Computed values

Q: What does r²SCAN+rVV10 give for BiTe2Tl in P6_3/mmc (remark: without LO-TO splitting)?
A: The top optical phonon is 138 cm⁻¹.

Task: estimate the r2SCAN meta-GGA result for B2BaHfO6 in R-3 (remark: without LO-TO splitting).
Answer: top optical phonon 1264 cm⁻¹

Task: estimate the r²SCAN+rVV10 result for CsI5Sn2 in Cmmm (remark: without LO-TO splitting).
Answer: top optical phonon 110 cm⁻¹

Q: What does r2SCAN meta-GGA give for marcasite LiO2 in Pnnm (remark: without LO-TO splitting)?
A: The top optical phonon is 1232 cm⁻¹.